Relaxed structures from a DFT study of Hf on Si's site near the interface of HfO2 on Si(001)

They can include metastable forms and reference structures, such as a clean host or a free molecule. Learned potentials proposed many of the starting structures, and made any amorphous part.

A periodic cell (H4Hf40O90Si103, charge +1, net moment 1 μB), relaxed in HSE06:
237
Lattice="10.8885 0 0 0 10.8885 0 -0.3885 -0.5417 31.6355" pbc="T T T"
Hf 8.148 10.438 0.018
O 1.391 9.276 0.109
Si 7.367 7.989 0.182
O 1.09 3.998 0.276
Si 5.116 10.566 0.401
Si 2.304 2.923 0.54
Si 7.317 3.17 0.664
Si 5.545 4.846 0.652
Si 10.856 5.13 0.669
Si 2.466 8.135 0.651
Si 0.202 10.044 0.953
Si 6.458 1.254 1.736
Si 1.17 1.18 1.783
Si 9.225 3.969 1.855
Si 6.52 6.597 1.86
Si 1.2 6.677 1.927
Si 3.836 3.954 1.966
Si 3.854 9.427 1.992
Si 8.04 10.716 2.845
Si 10.794 8.359 2.901
Si 10.649 2.557 3.128
Si 5.196 2.589 3.245
Si 8.018 5.439 3.226
Si 5.281 8.057 3.237
Si 2.57 0.014 3.273
Si 2.569 5.385 3.29
Si 9.248 1.205 4.418
Si 9.405 6.951 4.382
Si 6.686 9.523 4.424
Si 1.129 3.987 4.5
Si 6.631 4.011 4.523
Si 1.183 9.487 4.532
Si 3.905 6.751 4.622
Si 3.906 1.305 4.669
Si 10.652 -0.062 5.846
Si 7.997 2.628 5.845
Si 10.709 5.479 5.78
Si 8.005 8.172 5.83
Si 5.321 -0.088 5.889
Si 2.498 2.69 5.928
Si 5.273 5.359 5.917
Si 2.526 8.128 5.917
Si 9.356 4.069 7.148
Si 1.133 1.299 7.226
Si 6.662 6.774 7.199
Si 3.923 9.475 7.241
Si 6.644 1.301 7.259
Si 3.89 4.03 7.287
Si 1.175 6.745 7.255
Si 9.342 9.479 7.26
Si 8.015 5.406 8.546
Si 2.54 -0.045 8.564
Si 7.996 -0.048 8.636
Si 5.271 2.656 8.62
Si 10.704 2.716 8.558
Si 2.543 5.403 8.641
Si 5.28 8.106 8.582
Si 10.704 8.113 8.613
Si 9.37 1.355 9.949
Si 6.66 4.065 9.922
Si 1.211 9.481 9.943
Si 3.879 1.295 9.962
Si 1.175 4.022 9.984
Si 9.353 6.731 9.969
Si 3.941 6.762 9.981
Si 6.607 9.468 9.975
Si 5.229 -0.057 11.334
Si -0.126 -0.009 11.283
Si 2.543 2.657 11.344
Si 8.024 2.739 11.299
Si 5.308 5.381 11.326
Si 2.574 8.137 11.32
Si 7.952 8.068 11.311
Si 10.726 5.394 11.357
Si 9.358 9.483 12.533
Si 6.591 1.408 12.582
Si 3.943 4.011 12.674
Si 1.253 6.75 12.681
Si 1.203 1.308 12.751
Si 9.375 4.047 12.753
Si 6.631 6.713 12.758
Si 3.891 9.47 12.752
Si 7.993 0.023 13.774
Si 10.702 8.141 13.905
Si -0.11 2.714 14.126
Si 5.283 2.683 14.088
Si 2.659 5.388 14.055
Si 5.232 8.067 14.1
Si 2.556 -0.04 14.156
Si 8.008 5.365 14.162
Si 6.687 9.575 15.133
Si 9.259 1.305 15.256
Si 9.484 6.767 15.37
Si 1.13 9.405 15.384
Si 3.984 1.293 15.532
Si 1.334 4.068 15.491
Si 6.607 4.018 15.563
Si 3.939 6.701 15.591
Si 8.149 8.357 16.412
Si 10.357 -0.283 16.53
Si 2.002 7.603 16.606
Si 5.573 -0.017 16.736
Si 7.701 2.285 16.728
Si 0.355 5.854 16.667
Si 2.952 2.95 16.878
Si 5.167 5.201 17.078
O 9.197 9.509 17.193
O 6.67 1.1 17.287
O 7.062 7.705 17.389
O 4.061 4.016 17.549
H 8.404 2.824 17.921
O 10.644 0.427 18
H 2.201 8.032 18.01
O 5.03 9.934 18
O 0.002 5.404 18.185
O 2.437 2.293 18.297
O 5.758 5.769 18.506
Hf 6.003 8.007 19.044
Hf 9.263 10.26 19.282
Hf 1.042 1.398 19.449
O 7.735 9.029 19.515
O 3.931 7.902 19.595
O 1.725 10.313 19.573
Hf 3.721 10.016 19.732
O 10.62 2.83 19.801
Hf 10.188 4.831 19.933
O 8.668 6.158 19.862
O 8.112 0.894 19.957
O 4.389 1.051 20.116
O 6.008 3.04 20.062
Hf 3.996 3.165 20.226
O 10.162 8.767 20.238
O 2.518 4.569 20.481
Hf 6.851 4.94 20.461
O 8.556 3.796 20.656
O 6.578 7.103 20.721
O 5.498 9.696 20.673
O 10.523 0.386 20.768
Hf 6.321 0.845 20.927
O 2.117 1.992 21.078
O 4.837 5.067 21.066
Hf 3.317 6.585 21.095
Hf 8.486 7.769 21.088
Hf 9.249 2.029 21.406
O 0.377 5.298 21.531
Hf 0.891 9.604 21.475
O 1.535 7.662 21.573
O 2.985 10.076 21.685
O 7.453 10.18 22.068
O 7.348 2.021 22.263
O 4.083 2.907 22.273
Hf 1.683 3.819 22.285
O 4.432 7.596 22.335
O 6.919 4.974 22.518
O 9.168 6.343 22.463
O -0.19 2.861 22.583
O 10.156 8.743 22.738
Hf 5.658 9.05 22.72
Hf 3.241 0.904 22.757
O 5.294 0.454 22.851
O 3.015 5.461 22.925
Hf 0.187 6.783 22.998
Hf 5.018 4.586 23.231
O 7.442 8.031 23.162
O 1.082 -0.232 23.298
O 9.319 0.79 23.369
Hf 8.659 9.794 23.645
O 2.065 2.287 23.69
Hf 7.875 6.04 24.039
Hf 0.242 1.528 24.13
O 0.862 5.074 24.086
Hf 6.802 1.593 24.169
O 1.605 7.798 24.347
O 5.973 3.325 24.448
O 3.313 -0.164 24.549
O 5.782 6.075 24.51
O 5.119 8.819 24.751
O 9.977 6.683 24.865
O 6.957 -0.306 24.952
Hf 2.584 6.052 24.951
O 3.709 4.371 25.096
Hf 1.687 9.672 25.255
O 8.547 4.545 25.39
O 0.261 2.909 25.602
O 9.186 9.617 25.572
O 5.134 1.463 25.737
O 0.81 0.488 25.838
O 8.171 1.738 25.753
Hf 10.553 4.843 25.83
O 7.685 7.258 25.752
Hf 5.7 7.354 26.023
Hf 4.762 10.423 26
O 3.674 7.012 26.369
Hf 4.433 3.18 26.473
O 1.456 5.747 26.598
Hf 9.445 7.761 26.565
O 0.359 8.811 26.817
O 3.022 9.619 26.814
Hf 8.058 -0.11 26.855
O 6.04 4.243 27.013
Hf 7.858 3.338 27.051
O 6.284 9.352 27.2
Hf 0.527 1.888 27.428
O 2.619 2.725 27.422
O 9.873 3.495 27.498
O 9.965 6.071 27.59
O 9.843 0.512 27.794
O 6.148 6.796 27.948
O 7.12 1.486 28.004
O 4.549 0.236 28.079
Hf 2.558 6.772 28.131
O 8.892 8.967 28.157
O 3.843 5.24 28.386
Hf -0.09 9.689 28.565
O 1.36 0.241 28.663
O 4.833 2.916 28.849
O 7.76 4.24 28.908
Hf 3.033 9.987 28.898
Hf 5.924 5.043 29.034
O 4.158 8.241 28.995
O 1.586 8.495 29.022
O 0.729 3.062 29.125
Hf 10.436 4.741 29.098
Hf 6.129 8.435 29.143
Hf 5.707 1.169 29.334
Hf 2.749 3.646 29.263
O 1.473 5.449 29.286
O 6.888 -0.504 29.86
O 6.678 6.75 30.322
O 4.149 -0.23 30.622
O 2.76 2.321 30.789
H 7.208 2.295 30.821
O 4.766 4.69 30.75
O 9.865 5.181 30.917
H 2.84 7.045 31.137
O 9.698 9.84 31.294
O 5.718 8.757 31.476

A periodic cell (H4Hf40O90Si103), relaxed in HSE06:
237
Lattice="10.8885 0 0 0 10.8885 0 -0.3885 -0.5417 31.6355" pbc="T T T"
O 1.072 4.215 0.199
O 1.26 9.298 0.207
Si 10.795 10.245 0.357
Si 5.557 10.741 0.426
Si 2.272 3.091 0.564
Si 2.368 8.217 0.719
Si 7.44 3.189 0.829
Si 5.902 5.051 0.773
Si 10.871 5.265 0.817
Hf 8.349 9.258 1.336
Si 1.1 1.236 1.642
Si 4.006 9.507 1.794
Si 3.939 4.154 1.905
Si 6.942 6.84 1.918
Si 6.538 1.368 1.979
Si 9.298 4.03 2.003
Si 1.134 6.819 2.106
Si 2.547 0.001 3.105
Si 10.453 8.238 3.102
Si 10.754 2.6 3.172
Si 5.362 8.133 3.175
Si 8.041 0.078 3.291
Si 5.149 2.703 3.305
Si 2.6 5.463 3.314
Si 8.053 5.44 3.41
Si 1.108 9.498 4.444
Si 3.83 1.304 4.611
Si 9.393 1.38 4.647
Si 1.203 4.027 4.561
Si 6.597 4.048 4.622
Si 3.957 6.841 4.612
Si 6.656 9.537 4.572
Si 9.426 6.823 4.678
Si 5.255 -0.033 5.93
Si 10.738 -0.04 5.928
Si 2.504 8.19 5.878
Si 2.521 2.688 5.968
Si 7.988 2.712 5.971
Si 5.269 5.439 5.974
Si 10.763 5.406 5.957
Si 7.996 8.168 5.955
Si 1.165 1.333 7.311
Si 6.627 1.32 7.304
Si 3.9 4.059 7.316
Si 9.362 4.077 7.3
Si 1.224 6.784 7.301
Si 6.638 6.811 7.305
Si 3.878 9.507 7.272
Si 9.361 9.512 7.312
Si 2.547 -0.018 8.636
Si 8.012 5.449 8.635
Si 5.24 8.147 8.636
Si 7.99 -0.03 8.676
Si 5.274 2.692 8.663
Si 10.701 2.704 8.655
Si 2.559 5.424 8.687
Si 10.72 8.134 8.655
Si 3.887 1.327 10.012
Si 9.356 1.352 10.017
Si 1.175 4.049 10.03
Si 6.659 4.087 9.978
Si 3.936 6.78 10.037
Si 9.361 6.77 10.027
Si 1.209 9.504 9.993
Si 6.594 9.492 10.014
Si -0.136 -0.006 11.336
Si 8.015 2.754 11.344
Si 5.228 -0.033 11.376
Si 2.537 2.68 11.387
Si 5.304 5.4 11.374
Si 10.721 5.413 11.401
Si 7.94 8.094 11.354
Si 2.561 8.152 11.362
Si 6.58 1.43 12.62
Si 9.347 9.498 12.578
Si 3.933 4.033 12.713
Si 1.242 6.77 12.718
Si 1.191 1.326 12.785
Si 9.366 4.061 12.787
Si 6.626 6.729 12.798
Si 3.883 9.486 12.78
Si 7.985 0.047 13.799
Si 10.685 8.147 13.939
Si 5.266 2.696 14.118
Si 2.646 5.411 14.084
Si 5.219 8.082 14.128
Si 2.541 -0.03 14.178
Si -0.126 2.727 14.159
Si 7.996 5.371 14.193
Si 6.681 9.592 15.14
Si 9.241 1.319 15.288
Si 9.471 6.766 15.394
Si 1.118 9.414 15.405
Si 3.963 1.302 15.548
Si 1.315 4.089 15.504
Si 6.592 4.021 15.586
Si 3.924 6.717 15.62
Si 8.119 8.345 16.414
Si 10.331 10.597 16.538
Si 1.985 7.613 16.63
Si 5.551 -0.017 16.734
Si 0.339 5.864 16.695
Si 7.676 2.289 16.761
Si 2.919 2.961 16.877
Si 5.145 5.199 17.086
O 9.183 9.487 17.187
O 6.633 1.107 17.305
O 6.993 7.663 17.325
O 4.034 4.017 17.554
O 10.605 0.413 18.005
H 8.37 2.832 17.953
H 2.174 8.046 18.033
O 5.005 9.899 17.96
O -0.021 5.417 18.206
O 2.365 2.314 18.275
O 5.74 5.753 18.513
Hf 5.98 7.997 19.018
Hf 9.241 10.219 19.285
Hf 1.006 1.388 19.44
O 7.725 8.977 19.412
O 1.682 10.29 19.535
O 3.911 7.883 19.573
Hf 3.686 9.991 19.698
O 10.59 2.833 19.78
O 8.098 0.879 19.873
Hf 10.124 4.852 19.945
O 8.59 6.146 19.852
O 4.338 1.052 19.952
O 5.976 3.006 20.032
Hf 3.951 3.16 20.204
O 10.116 8.741 20.298
Hf 6.831 4.95 20.428
O 2.491 4.554 20.49
O 8.512 3.771 20.627
O 5.49 9.716 20.617
O 6.523 7.116 20.723
O 10.5 0.372 20.763
Hf 6.261 0.873 20.766
O 4.821 5.05 21.048
O 2.099 1.97 21.054
Hf 3.348 6.606 21.131
Hf 8.384 7.836 21.153
Hf 9.221 2.006 21.352
O 0.344 5.27 21.534
Hf 0.864 9.571 21.461
O 1.524 7.638 21.574
O 2.953 10.07 21.626
O 7.601 9.906 21.898
O 7.328 1.928 22.162
O 4.061 2.872 22.242
Hf 1.661 3.799 22.269
O 4.426 7.661 22.321
O 9.141 6.358 22.421
O -0.216 2.806 22.55
O 6.904 4.964 22.477
O 5.261 0.467 22.643
Hf 3.213 0.87 22.725
O 10.186 8.735 22.839
Hf 5.693 9.107 22.753
O 3.05 5.417 22.937
Hf 0.163 6.763 22.989
Hf 5.037 4.519 23.22
O 7.414 7.967 23.24
O 1.089 -0.272 23.263
O 9.238 0.756 23.387
O 2.041 2.246 23.662
Hf 8.622 9.752 23.697
O 0.867 5.031 24.046
Hf 7.827 6.015 24.01
Hf 0.221 1.456 24.07
Hf 6.785 1.497 24.065
O 1.651 7.704 24.342
O 6.075 3.276 24.377
O 3.332 -0.255 24.478
O 5.721 5.994 24.515
O 6.673 10.364 24.46
O 9.936 6.645 24.831
O 4.975 8.59 24.757
Hf 2.62 5.955 24.942
O 3.688 4.212 25.114
O 8.552 4.424 25.193
Hf 1.703 9.564 25.238
O 0.242 2.832 25.533
O 5.119 1.38 25.569
O 7.998 1.521 25.741
Hf 10.512 4.783 25.736
O 8.887 9.6 25.684
O 0.764 0.382 25.782
O 7.644 7.029 25.856
Hf 4.84 10.295 25.869
Hf 5.661 7.255 26.109
Hf 4.355 2.978 26.471
O 1.401 5.6 26.535
O 3.628 6.812 26.497
Hf 9.417 7.77 26.543
O 0.381 8.667 26.709
Hf 7.775 3.29 26.805
O 3.116 9.482 26.763
O 5.928 4.176 26.921
O 6.241 9.186 27.061
Hf 8.042 -0.124 27.288
Hf 0.501 1.809 27.342
O 9.763 3.404 27.329
O 2.488 2.703 27.388
O 9.895 5.968 27.504
O 9.858 0.489 27.832
O 4.532 0.358 27.918
O 7.158 1.72 28.008
Hf 2.271 6.616 28.098
O 6.006 6.751 28.121
O 8.923 8.895 28.184
O 1.487 0.218 28.519
Hf -0.014 9.72 28.636
O 3.617 5.283 28.74
Hf 3.182 9.919 28.748
O 4.737 2.962 28.799
O 7.845 4.33 28.755
Hf 5.835 4.906 28.905
Hf 10.014 4.596 28.969
O 1.725 8.442 28.955
O 7.003 -0.429 29.132
O 0.461 2.974 29.076
Hf 2.435 3.622 29.206
O 1.107 5.359 29.203
Hf 6.484 8.488 29.199
Hf 5.688 1.18 29.271
O 4.538 8.616 29.394
O 7.713 7.038 30.12
O 10.261 10.153 30.431
O 4.631 0.125 30.723
O 2.667 2.446 30.774
O 5.447 4.887 30.829
H 7.254 2.285 30.983
O 9.638 5.417 31.056
H 2.559 6.94 31.192
Si 8.652 6.795 31.389
O 6.447 9.196 31.608

A periodic cell (H4Hf40O90Si103, charge -1, net moment 1 μB), relaxed in HSE06:
237
Lattice="10.8885 0 0 0 10.8885 0 -0.3885 -0.5417 31.6355" pbc="T T T"
O 1.498 9.529 0.147
O 1.05 4.22 0.201
Si 0.033 10.296 0.399
Si 5.453 10.754 0.404
Si 2.267 3.132 0.566
Si 10.83 5.311 0.733
Si 2.403 8.277 0.703
Si 7.372 3.244 0.802
Si 5.885 5.139 0.797
Hf 8.422 8.983 0.956
Si 1.113 1.285 1.663
Si 6.441 1.417 1.908
Si 9.262 4.069 1.942
Si 3.9 4.23 1.888
Si 4.001 9.507 1.857
Si 1.063 6.887 2.021
Si 6.905 6.887 2.008
Si 7.951 -0.035 2.984
Si 10.358 8.268 3.036
Si 2.518 0.009 3.122
Si 10.684 2.617 3.14
Si 5.323 8.131 3.242
Si 5.087 2.742 3.267
Si 2.52 5.52 3.267
Si 8.022 5.428 3.412
Si 1.043 9.493 4.406
Si 9.267 1.279 4.468
Si 1.147 4.048 4.516
Si 6.642 9.581 4.522
Si 3.803 1.329 4.601
Si 6.558 4.037 4.604
Si 3.888 6.842 4.609
Si 9.399 6.834 4.648
Si 5.238 -0.017 5.904
Si 10.657 -0.028 5.852
Si 2.473 2.712 5.933
Si 7.952 2.65 5.888
Si 5.224 5.436 5.949
Si 10.724 5.414 5.934
Si 2.443 8.195 5.859
Si 7.96 8.188 5.912
Si 1.102 1.339 7.248
Si 9.316 4.046 7.233
Si 3.841 9.517 7.231
Si 6.595 1.325 7.289
Si 3.86 4.063 7.297
Si 1.181 6.786 7.289
Si 6.6 6.823 7.263
Si 9.326 9.518 7.28
Si 2.499 -0.006 8.586
Si 5.24 2.698 8.643
Si 10.661 2.705 8.618
Si 7.974 5.437 8.579
Si 10.681 8.143 8.633
Si 5.203 8.154 8.603
Si 7.959 -0.029 8.654
Si 2.526 5.431 8.671
Si 3.848 1.327 9.98
Si 9.327 1.353 9.994
Si 1.14 4.047 10.003
Si 6.628 4.094 9.953
Si 3.909 6.786 10.016
Si 9.323 6.76 9.988
Si 1.18 9.511 9.965
Si 6.562 9.491 9.989
Si 10.726 -0.003 11.317
Si 7.989 2.759 11.321
Si 7.911 8.089 11.326
Si 2.535 8.161 11.34
Si 5.197 -0.03 11.351
Si 2.508 2.682 11.364
Si 5.279 5.407 11.356
Si 10.69 5.416 11.375
Si 6.557 1.43 12.6
Si 9.323 9.492 12.557
Si 3.909 4.034 12.693
Si 1.217 6.773 12.695
Si 1.168 1.327 12.769
Si 9.341 4.064 12.77
Si 6.604 6.732 12.784
Si 3.86 9.489 12.764
Si 7.965 0.046 13.784
Si 10.664 8.147 13.928
Si -0.146 2.731 14.144
Si 5.248 2.699 14.102
Si 2.624 5.416 14.065
Si 5.201 8.087 14.117
Si 2.523 -0.027 14.166
Si 7.978 5.376 14.183
Si 6.669 9.591 15.134
Si 9.229 1.315 15.278
Si 9.459 6.766 15.392
Si 1.101 9.414 15.396
Si 3.952 1.3 15.536
Si 1.301 4.092 15.492
Si 6.575 4.025 15.575
Si 3.909 6.716 15.607
Si 8.112 8.35 16.414
Si 10.324 10.602 16.543
Si 1.973 7.614 16.624
Si 5.544 -0.016 16.73
Si 7.665 2.292 16.746
Si 0.329 5.861 16.699
Si 2.908 2.959 16.862
Si 5.133 5.201 17.087
O 9.176 9.492 17.19
O 6.623 1.112 17.296
O 6.991 7.669 17.33
O 4.021 4.017 17.537
H 8.362 2.835 17.939
O 10.611 0.407 18.012
H 2.178 8.05 18.025
O 5.008 9.903 17.962
O 2.34 2.298 18.243
O -0.021 5.411 18.213
O 5.728 5.753 18.514
Hf 5.994 7.992 19.035
Hf 9.257 10.217 19.301
O 7.744 8.968 19.422
Hf 1.027 1.39 19.455
O 1.705 10.295 19.548
O 3.93 7.889 19.594
Hf 3.711 10.001 19.712
O 10.605 2.831 19.798
O 8.116 0.878 19.894
O 8.606 6.135 19.87
O 4.371 1.06 19.962
Hf 10.145 4.848 19.969
O 6.008 3.011 20.062
Hf 3.987 3.164 20.265
O 10.133 8.741 20.32
O 2.528 4.563 20.519
Hf 6.859 4.944 20.465
O 5.517 9.716 20.629
O 8.54 3.769 20.671
O 6.542 7.106 20.734
O 10.519 0.37 20.771
Hf 6.285 0.862 20.796
O 2.132 1.981 21.063
O 4.854 5.053 21.088
Hf 3.382 6.617 21.165
Hf 8.399 7.838 21.172
Hf 9.248 1.997 21.386
Hf 0.892 9.578 21.482
O 0.372 5.274 21.551
O 1.558 7.641 21.6
O 2.982 10.066 21.634
O 7.631 9.899 21.909
O 7.35 1.916 22.199
O 4.096 2.872 22.283
Hf 1.69 3.811 22.3
O 9.173 6.368 22.435
O 4.458 7.673 22.358
O 6.936 4.96 22.515
O -0.187 2.814 22.571
O 5.274 0.452 22.666
Hf 3.219 0.849 22.765
Hf 5.726 9.117 22.8
O 10.237 8.747 22.868
O 3.087 5.431 22.965
Hf 0.194 6.769 23.014
O 1.14 -0.225 23.244
Hf 5.068 4.535 23.27
O 7.45 7.969 23.255
O 9.289 0.751 23.387
O 2.073 2.258 23.686
Hf 8.661 9.756 23.719
Hf 7.867 6.021 24.041
Hf 0.254 1.464 24.098
Hf 6.796 1.493 24.105
O 0.91 5.038 24.063
O 6.081 3.276 24.438
O 1.685 7.717 24.377
O 3.355 -0.288 24.502
O 6.723 10.361 24.464
O 5.766 6.006 24.563
O 9.969 6.645 24.847
O 5.038 8.581 24.817
Hf 2.67 5.982 24.974
O 3.716 4.224 25.129
O 8.594 4.418 25.208
Hf 1.732 9.552 25.321
O 5.133 1.358 25.578
O 0.297 2.823 25.573
O 8.036 1.521 25.749
O 8.937 9.59 25.697
O 0.772 0.362 25.792
Hf 10.558 4.768 25.758
O 7.69 7.032 25.877
Hf 4.84 10.285 25.934
Hf 5.731 7.271 26.191
Hf 4.405 2.985 26.469
O 1.45 5.632 26.546
O 3.703 6.814 26.536
Hf 9.461 7.761 26.581
Hf 7.811 3.296 26.835
O 0.411 8.646 26.777
O 3.13 9.498 26.817
O 5.958 4.202 26.945
O 6.28 9.215 27.093
Hf 8.068 -0.135 27.301
Hf 0.521 1.755 27.393
O 2.55 2.671 27.388
O 9.787 3.36 27.353
O 9.927 5.926 27.478
O 4.551 0.361 27.948
O 9.88 0.439 27.874
O 7.125 1.719 27.987
Hf 2.339 6.638 28.133
O 6.228 6.773 28.249
O 8.885 8.896 28.191
O 1.478 0.172 28.57
O 3.694 5.292 28.742
O 4.764 2.969 28.838
O 7.886 4.335 28.774
Hf -0.006 9.635 28.767
Hf 5.879 4.908 28.936
Hf 3.222 9.943 28.874
Hf 10.094 4.585 28.983
O 1.794 8.44 29.003
O 0.527 2.957 29.079
O 7.031 -0.384 29.185
Hf 2.507 3.615 29.194
O 1.196 5.331 29.181
Hf 5.698 1.193 29.302
O 4.561 8.552 29.332
Hf 6.53 8.554 29.321
O 10.229 10.266 30.504
O 4.468 0.033 30.632
O 7.992 7.587 30.601
Si 9.654 7.26 30.666
O 2.689 2.471 30.789
O 5.498 4.999 30.85
H 7.15 2.359 30.937
O 9.743 5.431 30.944
H 2.607 6.974 31.199
O 6.317 9.216 31.549

A periodic cell (H4Hf40O90Si103, charge -2), relaxed in HSE06:
237
Lattice="10.8885 0 0 0 10.8885 0 -0.3885 -0.5417 31.6355" pbc="T T T"
O 1.444 9.45 0.187
O 1.089 4.141 0.268
Si -0.006 10.259 0.438
Si 5.452 10.723 0.398
Si 2.325 3.078 0.583
Si 2.382 8.219 0.707
Si 7.395 3.197 0.818
Si 5.915 5.102 0.808
Si 10.832 5.191 0.793
Hf 8.472 8.908 0.869
Si 1.152 1.235 1.652
Si 4.004 9.451 1.844
Si 6.47 1.356 1.912
Si 3.948 4.177 1.903
Si 9.273 3.978 2.009
Si 1.079 6.8 2.025
Si 6.945 6.85 2.011
Si 10.377 8.21 2.993
Si 7.983 10.761 2.959
Si 2.536 -0.041 3.122
Si 10.724 2.538 3.164
Si 5.342 8.084 3.232
Si 5.123 2.685 3.278
Si 2.55 5.46 3.274
Si 8.035 5.38 3.43
Si 1.05 9.436 4.391
Si 9.282 1.202 4.46
Si 1.167 3.998 4.524
Si 6.654 9.54 4.515
Si 3.822 1.276 4.601
Si 6.577 3.99 4.62
Si 3.909 6.797 4.607
Si 9.426 6.799 4.636
Si 5.256 -0.063 5.906
Si 10.674 -0.086 5.851
Si 7.979 2.596 5.883
Si 2.494 2.664 5.935
Si 10.742 5.375 5.931
Si 7.977 8.146 5.902
Si 2.457 8.151 5.85
Si 5.239 5.394 5.955
Si 1.115 1.293 7.244
Si 9.333 4.004 7.228
Si 3.851 9.475 7.227
Si 6.612 1.285 7.287
Si 3.873 4.023 7.3
Si 1.197 6.747 7.286
Si 6.618 6.785 7.26
Si 9.338 9.473 7.28
Si 2.512 -0.045 8.584
Si 5.257 2.661 8.641
Si 10.678 2.667 8.614
Si 7.99 5.398 8.574
Si 5.218 8.117 8.6
Si 10.696 8.103 8.632
Si 7.975 -0.067 8.654
Si 2.539 5.394 8.671
Si 3.859 1.294 9.975
Si 9.339 1.322 9.992
Si 1.15 4.015 10.002
Si 6.639 4.063 9.951
Si 9.335 6.725 9.985
Si 3.92 6.756 10.013
Si 1.188 9.48 9.963
Si 6.572 9.46 9.987
Si 5.207 -0.058 11.348
Si 10.737 -0.031 11.316
Si 8 2.731 11.318
Si 2.546 8.133 11.337
Si 7.923 8.059 11.323
Si 2.52 2.652 11.36
Si 5.291 5.38 11.354
Si 10.7 5.387 11.374
Si 6.565 1.407 12.596
Si 9.329 9.468 12.555
Si 3.916 4.01 12.689
Si 1.222 6.752 12.692
Si 1.177 1.303 12.767
Si 9.347 4.041 12.769
Si 6.612 6.709 12.782
Si 3.867 9.466 12.762
Si 7.972 0.024 13.781
Si 10.672 8.13 13.929
Si -0.138 2.711 14.139
Si 5.257 2.681 14.098
Si 2.628 5.396 14.057
Si 5.21 8.068 14.114
Si 2.531 -0.048 14.165
Si 7.986 5.358 14.182
Si 6.671 9.577 15.135
Si 9.233 1.299 15.271
Si 9.459 6.755 15.393
Si 1.104 9.402 15.4
Si 3.956 1.29 15.53
Si 1.3 4.08 15.484
Si 6.576 4.014 15.575
Si 3.91 6.7 15.597
Si 8.116 8.343 16.42
Si 10.326 10.594 16.548
Si 1.976 7.598 16.62
Si 5.546 -0.02 16.727
Si 7.673 2.284 16.739
Si 0.328 5.849 16.697
Si 2.904 2.951 16.85
Si 5.127 5.195 17.083
O 9.178 9.485 17.191
O 6.632 1.104 17.288
O 6.992 7.665 17.334
O 4.015 4.008 17.525
H 8.373 2.826 17.929
O 10.601 0.413 18.012
H 2.188 8.025 18.022
O 5.005 9.907 17.96
O 2.314 2.292 18.217
O -0.024 5.411 18.211
O 5.709 5.761 18.506
Hf 5.981 8.011 19.03
Hf 9.241 10.244 19.306
O 7.726 8.997 19.412
Hf 1.016 1.414 19.46
O 1.698 10.319 19.55
O 3.921 7.918 19.591
Hf 3.706 10.033 19.722
O 10.592 2.853 19.793
O 8.108 0.912 19.894
O 8.598 6.157 19.861
O 4.371 1.09 19.951
Hf 10.135 4.872 19.977
O 6.005 3.038 20.075
Hf 3.983 3.195 20.281
O 10.118 8.769 20.319
O 2.52 4.591 20.514
Hf 6.855 4.968 20.477
O 5.508 9.744 20.634
O 8.537 3.795 20.686
O 6.533 7.127 20.722
O 10.508 0.395 20.772
Hf 6.281 0.888 20.808
O 2.122 2.01 21.058
O 4.846 5.084 21.088
Hf 3.372 6.649 21.168
Hf 8.384 7.87 21.173
Hf 9.243 2.021 21.4
O 0.368 5.307 21.549
Hf 0.882 9.611 21.489
O 1.551 7.676 21.592
O 2.974 10.099 21.639
O 7.627 9.94 21.896
O 7.346 1.941 22.21
O 4.069 2.914 22.288
Hf 1.685 3.848 22.309
O 9.165 6.404 22.421
O 4.456 7.705 22.353
O 6.929 4.996 22.518
O -0.192 2.849 22.57
O 5.257 0.49 22.663
Hf 3.204 0.882 22.777
Hf 5.715 9.159 22.809
O 10.233 8.787 22.865
O 3.073 5.473 22.963
Hf 0.186 6.805 23.015
O 1.132 -0.18 23.244
O 7.442 8.007 23.239
Hf 5.054 4.585 23.276
O 9.287 0.789 23.391
O 2.06 2.299 23.693
Hf 8.653 9.794 23.72
Hf 7.866 6.06 24.047
Hf 0.244 1.506 24.118
Hf 6.797 1.535 24.129
O 0.902 5.081 24.062
O 6.038 3.303 24.417
O 1.674 7.762 24.367
O 6.72 10.399 24.443
O 3.345 -0.233 24.51
O 5.766 6.048 24.561
O 9.951 6.693 24.825
O 5.021 8.632 24.808
Hf 2.656 6.029 24.986
O 3.709 4.277 25.134
O 8.575 4.455 25.21
Hf 1.714 9.598 25.329
O 5.146 1.392 25.61
O 0.278 2.87 25.583
O 8.926 9.655 25.693
O 0.769 0.415 25.802
O 8.028 1.572 25.765
Hf 10.543 4.82 25.764
O 7.683 7.096 25.86
Hf 4.82 10.324 25.952
Hf 5.725 7.318 26.189
Hf 4.405 3.033 26.477
O 3.697 6.869 26.528
O 1.45 5.682 26.557
Hf 9.455 7.813 26.583
O 0.405 8.698 26.754
O 3.109 9.547 26.822
Hf 7.828 3.347 26.881
O 5.965 4.237 26.94
O 6.264 9.254 27.079
Hf 8.063 -0.092 27.32
Hf 0.513 1.841 27.421
O 2.548 2.726 27.394
O 9.799 3.452 27.38
O 9.915 5.989 27.404
O 9.87 0.513 27.885
O 4.544 0.388 27.966
O 7.138 1.76 28.021
Hf 2.353 6.693 28.15
O 6.191 6.806 28.222
O 8.897 8.959 28.185
O 1.473 0.236 28.573
O 3.702 5.326 28.734
O 4.774 2.997 28.822
O 7.868 4.405 28.767
Hf -0.013 9.709 28.752
Hf 5.868 4.944 28.941
Hf 3.205 9.987 28.893
Hf 10.086 4.744 29.017
O 1.757 8.496 29.004
O 0.54 3.032 29.094
O 7.009 -0.366 29.182
Hf 2.502 3.656 29.214
O 1.221 5.396 29.203
Hf 5.695 1.221 29.319
O 4.501 8.542 29.302
Hf 6.485 8.564 29.335
O 7.851 7.489 30.546
O 10.254 10.22 30.514
O 4.456 0.028 30.635
Si 9.529 7.051 30.665
O 2.724 2.475 30.782
O 5.49 4.962 30.859
H 7.189 2.321 30.951
O 9.671 5.195 31.032
H 2.594 6.951 31.183
O 6.298 9.196 31.5
